a free-standing (101) film of 4 cation layers cut from polar orthorhombic (Pca21) HfO2, polar axis c, 1×2 cell, with 1 × (O²⁻ added on the positive face and O²⁻ taken off on the negative face) per 73 Å² cell by r2SCAN+rVV10 (remark: not checked against measurements; it may have no barrier to the lower form; only metastable) => spacing between cation layers 1 and 2 (counted from the polarization's positive face) 1.630 Å, spacing between cation layers 2 and 3 (counted from the polarization's positive face) 1.883 Å, spacing between cation layers 3 and 4 (counted from the polarization's positive face) 1.675 Å